When a Zn atom (bonded to 4 O at 1.92 to 2.08 Å) (the higher in coupling of 2 such) in In-Ga-Zn oxide (amorphous, 5:1:6 metal atomic ratio) (defect-free, quenched sample 3) is calculated with r2SCAN with semicore states (remark: such values missed their lab check; a learned potential made the glass), the ⁶⁷Zn quadrupolar coupling constant C_Q is 23.8 MHz.
We ran r2SCAN on a Zn atom (neighbours O at 1.91, 1.96 and 2.02 Å; H at 1.76 Å; nearest metal Ga at 2.93 Å; 1.76 Å from the defect) at an O vacancy holding one H (charge +1; as H on metal; the missing O was bonded to 2 In, 1 Ga and 1 Zn; nearest metals In at 2.0 Å, Zn at 2.1 Å, Ga at 2.2 Å, In at 2.8 Å and Zn at 3.2 Å) in a-InGaZnO4 (remark: such values missed their lab check; a learned potential made the glass) and found that its ⁶⁷Zn quadrupolar coupling constant C_Q is -21.2 MHz and its electric-field-gradient (EFG) asymmetry η is 0.77.